DFT results

Task: estimate the LDA result for cubic zinc-blende Al0.75Sc0.25N with 4.17% of the cations substituted by Zn and 4.17% by Hf (stress-free, one quasi-random Al32Sc12Hf2Zn2N48 cell) (remark: not checked against measurements).
Answer: unit-cell parameter a 4.487 Å

Task: estimate the HSE06-D3(BJ)//r2SCAN+rVV10 result for the reaction Cu(acac)* → Cu vacancy + Cu(acac)(g) at a top Cu atom (originally bonded to 3 Cl) on (110) facet of CuCl (1.60 nm² cell) (remark: not checked against measurements; the whole slab distorted, so it may not be the real surface).
Answer: energy cost of releasing the etch product from the surface into the gas phase 2.36 eV

Task: estimate the harmonic transition-state theory on rev-vdW-DF2 result for the dissociation of adsorbed CH3CH2OH into adsorbed CH3CH2O and H on O-precovered Mo(110) (10.7 O atoms per nm²) (1.12 nm² cell) (remark: this method missed its lab check on clean surfaces' barriers; the layer has a lower arrangement that the search missed).
Answer: log10 of the forward rate constant in s⁻¹ at 200 °C 7.5, log10 of the forward rate constant in s⁻¹ at 300 °C 8.5 and log10 of the forward rate constant in s⁻¹ at 400 °C 9.1

Task: estimate the HISS result for interstitial H near the interface of SiO2 on GaN(1-100) (4.6 Å into the amorphous SiO2 from interface 1, bonded to 1 O at charge +1, bonded to 1 Si at charge -1) (remark: one site in one model; its depth differs with its charge; the same calculation in HSE06 missed its lab check).
Answer: Fermi level position above the GaN VBM where the stable charge state changes between +1 and -1 4.06 eV

Task: estimate the PBEsol ΔSCF on r2SCAN+rVV10 geometries result for a C atom (in C2H5; bonded to 2 H and C, and to Ti of the surface) of the adsorbed product of the step GaEt3 → GaEt2* + Et* on bare TiN(100) (coverage 0.86 per nm²) (remark: its lab check passed, but had no case like this; the product may have lower forms).
Answer: C 1s BE (vs. EF, one-point calibration to experiment) 283.31 eV

Q: What does r2SCAN+rVV10 give for single Pb atom on free-standing ML h-BN with an N-rich 5-7 tilt grain boundary (N-N bonds, misorientation 21.8°) (where it lands from above) (remark: this method missed its lab check)?
A: The z (mid-plane of the sheet = 0) is 2.22 Å.

Q: What does HSE06 give for the Li_i–Ga_Si complex in alpha-quartz SiO2 (#154) (in its lowest form at each charge) (remark: the supercell may bias an open shell's anisotropy; not checked against measurements)?
A: The slope of defect formation energy vs. (001) biaxial tensile strain, charge state +1, Fermi level at VBM is -62 meV/%, the lowest slope of formation energy vs. tensile strain among defect orientations, uniaxial stress along [100], charge +1, Fermi level at the valence band maximum is -44 meV/% and the formation energy change per unit tensile strain under [100] uniaxial stress, highest value over orientations, q = +1, EF at the valence band maximum is -9 meV/%.

Q: What does r2SCAN give for an extra S atom in amorphous W2N (in one cell, at the most stable site, with nearby atoms W 2.31, W 2.37, W 2.46, W 2.47, W 2.53 Å away) (remark: a most stable site has a host atom moved to another place, and a lower one may have been missed; a learned potential made the glass)?
A: The Bader effective charge of S is -1.01 e, the est. partial vol. of S is 10.0 Å^3 and the largest shift in a host atom's position (one nitrogen atom) is 3.62 Å.

Task: estimate the ωB97X-D3(BJ) result for the oxidative addition reaction Pt(CH3)2(CO) + H2O → PtH(CH3)2(OH)(CO) in the gas phase (remark: a species has a lower, rearranged form).
Answer: 298 K reaction entropy at 1 bar -152.1 J/(mol K) and ΣZPE(products) − ΣZPE(reactants) 7.7 kJ/mol

Q: What does r2SCAN give for the point defect P_S in zinc blende ZnS (#216) (charge 0, D2d but nearly Td symmetry, atom: the defect's P, with 4 Zn as neighbours) (remark: a nearby empty level may soften the modes too much; the cell may be too small; may depend on the cell's size and k-points)?
A: The largest eigenvalue of the on-site force-constant matrix (all other atoms held fixed) is 9.75 eV/Å², the on-site force constant along the intermediate principal axis (all other atoms fixed) is 7.46 eV/Å² and the on-site force constant along the softest direction (all other atoms fixed) is 7.44 eV/Å².

Task: estimate the r2SCAN result for the Zn_Al–C_Al complex in alpha-Al2O3 (#167) (charge +1, C1 symmetry, local vibrational mode: the 3rd highest of 3, mostly of atoms other than the defect's C) (remark: its lab check passed, but had no case like this).
Answer: harmonic vibrational wavenumber 1051 cm⁻¹

Task: estimate the r2SCAN result for Si-site S at the symmetric tilt grain boundary with (103) boundary plane and [010] tilt axis in C11b WSi2 (one solute atom per 1.00 nm²) (remark: not checked against measurements).
Answer: E_seg^FS (substitutional in bulk WSi2 → lowest-energy site on either fracture surface, negative = bound) -3.85 eV